{"compound": "HgAu2S2", "space_group": "P212121", "method": "r2SCAN+rVV10", "net magnetization [μB/atom]": 0.00}
{"compound": "Li10Hg2S7", "space_group": "Cm", "method": "r²SCAN", "net magnetization [μB/atom]": 0.00}
{"compound": "Cu2MgSiTe4", "space_group": "I-4", "method": "HSEsol", "net magnetization [μB/atom]": 0.00}
{"compound": "MgZr2Nb5", "space_group": "P4/mmm", "method": "r²SCAN", "net magnetization [μB/atom]": 0.00}